Calculated properties

Within HISS, TaPdZn2 in P4/mmm is found to have a density of states within about 0.4 eV of the Fermi level of 0.302 states/eV per atom.

Ag substituting for Mo (next to 4 Nb and 4 W) in Nb3W2Mo4 in P-3m1 (1 in 16) was studied in N12, where its density of states within about 0.4 eV of the Fermi level equals 0.600 states/eV per atom.

Within HSE06, Be<sub>17</sub>Ta<sub>2</sub> in #166 is found to have a density of states within about 0.4 eV of the Fermi level of 0.145 states/eV per atom.

Mo2W6Cr in Immm was studied in r2SCAN, where its density of states within about 0.4 eV of the Fermi level equals 0.502 states/eV per atom and its energy of mixing from Mo8Cr and W8Cr in the I4/mmm structure equals -2.935 meV/atom.

A substitutional B impurity at the C site (next to 3 Mo and 3 Ta) in Ta<sub>3</sub>MoC<sub>2</sub> in #156 (site fraction 1/8) was studied in PBEsol, where its density of states within about 0.4 eV of the Fermi level equals 0.330 states/eV per atom.

Li<sub>2</sub>Mn<sub>3</sub>Te<sub>4</sub> in #8 was studied in rev-vdW-DF2, where its density of states within about 0.4 eV of the Fermi level equals 0.560 states/eV per atom, its spin polarisation near the Fermi level equals -21.10 % and its largest spin moment on one atom equals 4.122 μB.

A substitutional Sn impurity at the Ge site in CoNiGe<sub>4</sub> in #69 (site fraction 1/16) was studied in BEEF-vdW, where its density of states within about 0.4 eV of the Fermi level equals 0.408 states/eV per atom.

A neutral vacancy on the Yb sublattice in YbRh<sub>2</sub> in #227 (calculated in a cell of 24 atoms) was studied in r2SCAN+SOC (remark: 4f moments left out), where its density of states within about 0.4 eV of the Fermi level equals 1.026 states/eV per atom, its largest spin moment on one atom equals 0.201 μB and its largest orbital moment on one atom, in size equals 0.027 μB.

AlB2-type scandium diboride was studied in HSE12s, where its density of states within about 0.4 eV of the Fermi level equals 0.221 states/eV per atom.

Within HSE06, Zr substituting for Hf (11-fold site) in Hf3NbAl2 in P-3m1 (1 in 18) is found to have a density of states within about 0.4 eV of the Fermi level of 0.632 states/eV per atom.

Within r2SCAN, a substitutional Fe impurity at the Mn site in L12 Mn<sub>3</sub>Ge (site fraction 1/24) is found to have a density of states within about 0.4 eV of the Fermi level of 0.738 states/eV per atom, a spin polarisation near the Fermi level of -31.86 %, a net spin moment of the cell of 73.39 μB and a largest spin moment on one atom of 3.244 μB.

A neutral vacancy on the Mo sublattice in HfMoN in #156 (calculated in a cell of 27 atoms) was studied in LDA, where its density of states within about 0.4 eV of the Fermi level equals 0.379 states/eV per atom.

Sn substituting for In in LaCuIn in P31m (1 in 9) was studied in PBEsol, where its density of states within about 0.4 eV of the Fermi level equals 0.638 states/eV per atom.

Within LDA, a substitutional Ta impurity at the Ti site in ordered Hf<sub>0.2</sub>Ti<sub>0.8</sub>C in #87 (site fraction 1/12) is found to have a density of states within about 0.4 eV of the Fermi level of 0.189 states/eV per atom.

stannous telluride in #69 was studied in rVV10 (remark: doubtful: it relaxed to a cell whose proportions differ from the given one's by over 8%), where its density of states within about 0.4 eV of the Fermi level equals 0.255 states/eV per atom.

Pt<sub>2</sub>Ni<sub>4</sub>Al<sub>5</sub>Ga in #107 (far configuration) was studied in HSE06, where its density of states within about 0.4 eV of the Fermi level equals 0.301 states/eV per atom.

Within HSE06+D3(BJ), ZrMo<sub>3</sub>S<sub>8</sub> in #187 is found to have a density of states within about 0.4 eV of the Fermi level of 0.106 states/eV per atom.

A substitutional Ge impurity at the Al site (next to 8 Al and 4 Cu) in CuAl<sub>7</sub> in #8 (site fraction 1/42) was studied in PBEsol, where its density of states within about 0.4 eV of the Fermi level equals 0.349 states/eV per atom.

Within vdW-DF-cx, LaScCu4 in P6/mmm is found to have a density of states within about 0.4 eV of the Fermi level of 0.698 states/eV per atom.

Within HSE06, a neutral H interstitial in SrTcO<sub>3</sub> in #74 (calculated in a cell of 30 atoms) is found to have a density of states within about 0.4 eV of the Fermi level of 0.400 states/eV per atom.

Within SOGGA11, Fe substituting for Pd in Y2PdAu3Al4 in P-4m2 (1 in 4) is found to have a density of states within about 0.4 eV of the Fermi level of 0.506 states/eV per atom, a spin polarisation near the Fermi level of -5.59 %, a net spin moment of the cell of 2.066 μB and a largest spin moment on one atom of 2.011 μB.

Within r2SCAN, a substitutional Fe impurity at the Ni site (10-fold site) in LaZrNi<sub>4</sub>Ga<sub>2</sub> in #187 (6.25% Fe-doped) is found to have a density of states within about 0.4 eV of the Fermi level of 0.662 states/eV per atom.

Within r2SCAN-L, a neutral S interstitial in Ca3Sc3ZnS8 in R-3m (60-atom cell) is found to have a density of states within about 0.4 eV of the Fermi level of 0.264 states/eV per atom.

Te substituting for Se in rock-salt YSe in Fm-3m (1 in 27) was studied in HISS, where its density of states within about 0.4 eV of the Fermi level equals 0.386 states/eV per atom.